DFT results

* β-Si3N4(0001) with 6.0 OH and 6.0 NH per nm², tris(acetylacetonato)ruthenium adsorbed, 1.50 nm² cell: optB88-vdW//r2SCAN+rVV10 (remark: not checked against measurements; a lower, reacted state exists; the slab has a lower form) energy of molecular adsorption, with negative values meaning bound -1.17 eV
* methylated amorphous SiO₂ with 2.8 Si-CH₃/nm² and 1.4 OH/nm² (model of SiOCH), butylphosphonic acid adsorbed, 1.45 nm² periodic slab model: HSE06-D3(BJ)//r2SCAN+rVV10 (remark: not checked against measurements; one patch of a glass that a learned potential made; the slab may have a lower form) energy of molecular adsorption, with negative values meaning bound -1.35 eV
* bare Ru(0001), tetrakis(dimethylamido)hafnium adsorbed on a full inhibitor layer of hexafluoroacetylacetone (enol) (bound by Hhfac → C5HO2F6* + ½ H2; 2.5 per nm²), less one molecule per cell,, 1.57 nm² cell: rev-vdW-DF2//r2SCAN+rVV10 (remark: not checked against measurements) energy of molecular adsorption, with negative values meaning bound -1.35 eV
* clean tungsten (110) surface, methoxo(methyl)bis(methylcyclopentadienyl)hafnium adsorbed on a full inhibitor layer of butanethiol (bound by BuSH → C4H9* + S* + ½ H2; 2.7 per nm²), less one molecule per cell,, 1.48 nm² periodic slab model: r2SCAN+rVV10 (remark: not checked against measurements) energy of molecular adsorption, with negative values meaning bound -1.11 eV
* clean (100) surface of TiN, MoOCl4 adsorbed on a full inhibitor layer of ethanol (bound by EtOH → C2H5O* + ½ H2; 6.7 per nm²), 1.78 nm² periodic slab model: optB88-vdW//r2SCAN+rVV10 (remark: not checked against measurements; the adsorbed precursor is ionized, so this holds only at about one per cell) energy of molecular adsorption, with negative values meaning bound -1.68 eV